CH3CCHC(ads) → CH2CCHC(ads) + H(ads) on the Co(0001) surface by rev-vdW-DF2 -> C-H distance in the transition state (breaking bond) 1.56 Å, magnitude of the transition state's imaginary frequency (rigid slab) 943 cm-1, net Bader charge on the adsorbate in the transition state -0.98 e, zero-point correction to the forward barrier -0.14 eV